First-principles data

Q: What does DFT-r2SCAN give for the Cl–vacancy complex in metallic silver in Fm-3m (equilibrated vacancies, P_Cl₂ = 1 bar, provided no compound phase forms) (remark: not checked against measurements)?
A: The log10 of the solubility in Cl atoms per host atom (100 °C) is -3.5, the log10 of the solubility in Cl atoms per host atom (400 °C) is -3.5 and the log10 of the solubility in Cl atoms per host atom (800 °C) is -3.4.

Task: estimate the PBEsol on rescaled r2SCAN geometries result for interstitial Cl in RhSi in Pnma (Cl takes a site of Si and pushes that atom out, under 1 bar each of HCl and H2, if no compound forms) (remark: not checked against measurements).
Answer: log10 of the solubility in Cl atoms per host atom (100 °C) -84.3, log10 of the solubility in Cl atoms per host atom (400 °C) -49.1 and log10 of the solubility in Cl atoms per host atom (800 °C) -32.6

Q: What does PBEsol on rescaled r2SCAN geometries give for an interstitial Cl atom in tantalum(III) nitride in P-6m2 (Cl pushes one N aside and takes its lattice position, HCl/H₂ atmosphere at 1 bar of each gas, barring compound formation) (remark: not checked against measurements; the small cell strains the interstitial, raising its energy)?
A: The log10 of the solubility in Cl atoms per host atom (100 °C) is -138.2, the log10 of the solubility in Cl atoms per host atom (400 °C) is -78.9 and the log10 of the solubility in Cl atoms per host atom (800 °C) is -51.4.

Q: What does DFT-r2SCAN give for interstitial Cl in NbN in P-6m2 (Cl takes a site of N and pushes that atom out, under 1 bar of Cl2, if no compound forms) (remark: not checked against measurements; the small cell strains the interstitial, raising its energy)?
A: The log10 of the solubility in Cl atoms per host atom (100 °C) is -114.0, the log10 of the solubility in Cl atoms per host atom (400 °C) is -65.3 and the log10 of the solubility in Cl atoms per host atom (800 °C) is -42.6.